Calculations on a C atom (in C4H13N2Si; bonded to 3 H and N; one of 4 alike) of the adsorbed product of the step O-H* + SiH(NMe2)3 → O-SiH(NMe2)2* + HNMe2 on silanol-terminated SiO₂ (α-cristobalite, (101) face) with 4.9 single ≡Si–OH sites per nm² (areal coverage of 0.61 per square nanometer) with r²SCAN ΔSCF on r²SCAN+rVV10 geometries (remark: not checked against measurements; the product may have lower forms) yield a C 1s core-level shift relative to C bonded to 3 H and N in gas-phase SiH(NMe2)3 of 0.10 eV, an initial-state C 1s CLS (ref.: C bonded to 3 H and N in gas-phase TDMAS, SiH(NMe2)3) of 0.75 eV and a final-state (screening) part of the C 1s shift (relative to C bonded to 3 H and N in gaseous SiH(NMe2)3) of -0.65 eV.

Calculations on a C atom (bonded to H, 2 C and Hf; one of 10 alike) of intact adsorbed HfCp2Cl2 on (2×2)-O/Ru(0001) (0.25 ML, hcp hollow) (areal coverage of 0.99 per square nanometer) with r²SCAN ΔSCF on r²SCAN+rVV10 geometries (remark: not checked against measurements) yield a core-level C 1s binding-energy shift (relative to C bonded to H, 2 C and Hf in gaseous HfCp2Cl2, after adding the adsorbate-free surface's work function) of -0.91 eV, an initial-state part of the C 1s shift (relative to C bonded to H, 2 C and Hf in gaseous HfCp2Cl2, after adding the adsorbate-free surface's work function) of 0.90 eV and a final-state (screening) part of the C 1s shift (relative to C bonded to H, 2 C and Hf in gaseous HfCp2Cl2, after adding the adsorbate-free surface's work function) of -1.81 eV.